Calculated properties

Ca2Rh3P [R-3m]
functional: r2SCAN
E_f: -0.79 eV atom⁻¹

ordered Mg0.5Zn0.5S(210) [Pna2_1, No. 33]
functional: r2SCAN
surface energy γ: 0.56 J/m2

CaBr4 [P-1, No. 2]
functional: r2SCAN
magnetic moment: 0.00 μB per atom

olivine MgNiSiO4
functional: r2SCAN+U, with HSE06's ε∞
highest zone-centre phonon wavenumber with the longitudinal-optical (LO) correction: 1065 cm-1